First-principles data

F-containing a-Al2O3 with 1.8 HF/nm² adsorbed (rearranged structure), surface area of 1.11 nm² per cell | r2SCAN+rVV10 (remark: a rebuilt layer, which a real surface needn't reach; one patch of a glass that a learned potential made) | avg. Bader charge of added F (bonded to 2 Al, ≥1 of them > 0.6 Å above it) -0.92 e | average F-Al bond length for added F bonded to 2 Al (at least one of them more than 0.6 Å above the F) 1.867 Å
*CH2C → *CHC + *H over Ir(211) | RPBE//rev-vdW-DF2 | forward barrier Ea,fwd, referenced to the adsorbed reactant 0.50 eV
amorphous InGaZnO4 (cooled at 3 K/ps), Ga atom (bonded to 4 O; 3.51 Å from the defect) at interstitial H (charge -1; as a hydroxyl; nearest metals Ga at 2.4 Å, In at 2.5 Å, Zn at 2.6 Å, In at 2.6 Å and Ga at 3.5 Å) | HSE06 on r2SCAN geometries (remark: such values missed their lab check; a learned potential made the glass; metals trap two of the electrons, and in HSE06 such forms are almost never as stable as charge +1; includes a lasting rearrangement of the glass) | C_Q(⁷¹Ga) -16.1 MHz
a bilayer of MoSSe (S-Mo-Se from the bottom) on MoSe2 in AbA BaB stacking, sites lettered from the bottom, anions in capitals, strained to a common lattice | DFT-LDA (remark: not checked against measurements) | VBM relative to the vacuum level above -4.784 eV | energy of the conduction band bottom with the top-side vacuum level set to zero -3.918 eV
gaseous TiCl3(acac), name: (acetylacetonato)trichlorotitanium | ωB97X-D3(BJ) | shortest center-to-ligand Ti-Cl distance 2.194 Å | maximum Ti–Cl distance (central atom to ligand) 2.216 Å | shortest center-to-ligand Ti-O distance 1.897 Å | maximum Ti–O distance (central atom to ligand) 2.032 Å | smallest Cl–Ti–Cl bond angle 97 ° | largest Cl–Ti–Cl bond angle 117 °
alpha-quartz silicon dioxide (space group P3_221, No. 154), (C_O–Ge_Si) defect complex, charge -1, spin 1/2, about C1 symmetry, nucleus: Si with 3 O at 1.63 to 1.65 Å and 1 C at 1.76 Å, 1.76 Å from the atom with the most spin | DD-PBE0 on HSE06 geometries (remark: the isotropic part lacks core polarization) | isotropic part of the ²⁹Si hyperfine tensor 48.9 MHz | ²⁹Si anisotropic HFCC A_aniso (A∥ = A_iso + 2A_aniso) -3.04 MHz
Ru(tmm)(CO) adsorbed on Ru/Si-terminated CsCl-type RuSi(110), tmm: trimethylenemethane | optB88-vdW//rev-vdW-DF2 (remark: the same calculation in rev-vdW-DF2 missed its lab check) | E_form using solid Ru and CH4, H2O and H2 gases as references 5.05 eV
reaction Ru(C2H5)Cp(CO)2* → Ru(cyclo[CCHCHCHCH])(C2H5)(CO)2* + H* on Ru(0001) precovered with 5.0 C2H5 per nm², in-plane cell area 1.59 nm² | r2SCAN+rVV10//rev-vdW-DF2 (remark: the same calculation in rev-vdW-DF2 missed its lab check on clean surfaces' barriers; the layer rearranges into a higher form than its reference, and a lower one may exist; the search may have missed a lower arrangement of the layer; it binds differently on the clean surface) | change in transition-state energy from the clean surface, with both energies relative to the gas 2.00 eV
tetragonal (P4mm) BaTiO3(001) sandwiched between short-circuited Al(001) electrodes, 16 cation planes thick, ending in TiO2 below and BaO above, fcc Al strained to fit the film, abrupt single-domain model, polarized toward the top interface, polarity named as it started | PBEsol on r2SCAN+rVV10 geometries (remark: the same calculation in HSE06 missed its lab check; the film lost most of its polarization as it relaxed; an electrode reconstructed; carriers spilled into the film in r2SCAN+rVV10, so barriers and fields reflect a pinned band edge, not the interface; rough, as the potential in the film isn't linear) | n-type Schottky barrier with polarisation pointing away from the interface -0.22 eV | electron injection barrier at the electrode to which the polarization points -0.61 eV | hole SBH at the interface on the tail side of the polarization vector 1.97 eV | φBp at the interface where P points from the film into the electrode 2.35 eV
cyclo[CCHCHCHCHCH](a) → cyclo[CCCHCHCHCH](a) + H(a) step on a RuAl(100) slab with Al termination | harmonic transition-state theory on RPBE//rev-vdW-DF2 | log₁₀ of the forward rate constant kf (s⁻¹) at 200 °C -1.1 | log₁₀ of the forward rate constant kf (s⁻¹) at 300 °C 1.3 | log₁₀ of the forward rate constant kf (s⁻¹) at 400 °C 3.0 | log10 of the reverse rate constant in s⁻¹ at 300 °C, per site at unit coverages 3.7
amorphous In-Ga mixed oxide with a molar In-to-Ga ratio of 1:2, In atom (with a share of the trapped electrons; neighbours O at 2.13, 2.15 and 2.36 Å; nearest metal Ga at 2.79 Å; 1.96 Å from the defect) at an O vacancy holding one H (charge -1; as H on metal; the missing O was bonded to 2 In and 1 Ga; nearest metals Ga at 1.5 Å, In at 2.0 Å, In at 2.4 Å, Ga at 3.0 Å and Ga at 3.4 Å) | r2SCAN ΔSCF (remark: not checked against measurements; a learned potential made the glass; metals trap two of the electrons, and in HSE06 such forms are almost never as stable as charge +1; without the cell's charged background, about 0.2 eV higher per unit of positive charge) | In 3d XPS binding energy shift vs. the mean over In atoms in the defect-free film -0.72 eV
LiCu2Si (space group Fm-3m, No. 225), (111) single crystal, transport along [10-1], fully diffuse surface scattering (p = 0) | r2SCAN + a Boltzmann size-effect model (remark: not checked against measurements; its bulk resistivity comes from a calculation that missed its lab check) | square-wire resistivity at 295 K and 5 nm linewidth 24.6 μΩ cm | square-wire resistivity at 295 K and 10 nm linewidth 14.9 μΩ cm | square-wire resistivity at 295 K and 20 nm linewidth 9.98 μΩ cm